{"compound": "a single Ir adatom on Si(111), with one CH3 on each top Si atom", "system": "unreacted with the surface", "method": "HSE06+D3(BJ)//r²SCAN+rVV10", "remark": "the same calculation in r2SCAN+rVV10 missed its lab check; may include a change of the surface itself; an atom lies within the surface; rests on an intact structure that is metastable against reacting with the surface", "adsorption energy relative to the isolated gas-phase atom (positive = exothermic) [eV]": 3.50}